First-principles data

Q: What does HSE06 give for UReO6 [P4/mmm] (remark: doubtful: it includes the strain energy of another functional's geometry)?
A: The enthalpy of mixing ΔH_mix from the Pm-3m end members UO3 and ReO3 is 167.1 meV per atom.